When the reaction Hf(NMe2)4 → HfC8H24N4(H)* (in which the surface's O-H bond parts, with what it took from the surface in brackets; Hf(NMe2)4 = tetrakis(dimethylamido)hafnium) at a full inhibitor layer of (diethylamino)trimethylsilane (bound by SiMe3(NEt2) + H* → SiC3H9* + C4H11N; 2.5 per nm²) on amorphous HfO2 with 6.7 OH/nm² (1.19 nm² cell, gas at 10 Pa) is calculated with transition-state theory on r2SCAN+rVV10 (remark: not checked against measurements; a product has no bond to the surface, and might desorb; one patch of a glass that a learned potential made; the product can fall back, so it assumes a further step that takes 1 s; with estimated vibrations), the log10(r_net / s⁻¹) per site at 150 °C, competing reactions neglected is -13.7, the log10(r_net / s⁻¹) per site at 250 °C, competing reactions neglected is -15.1 and the log10(r_net / s⁻¹) per site at 350 °C, competing reactions neglected is -16.0.